First-principles data

Experiment gives MgS (Fm-3m) at ambient pressure a refractive index of 2.271 (at 589 nm, 298 K). Experiment gives MgS (rock-salt, Fm-3m) at ambient pressure an electronic permittivity of 5.11. According to PBEsol, hexagonal MgS (magnesium monosulfide) (P6₃mc, no. 186) (P = 6 GPa) has a minimum optical phonon frequency ω_min at the Γ point (imaginary modes negative) of 25.79 cm-1, a mean electronic dielectric constant ε∞ of 4.152, an orientationally averaged refractive index in the long-wavelength limit of 2.038 and a double refraction (ne − no) of 0.008.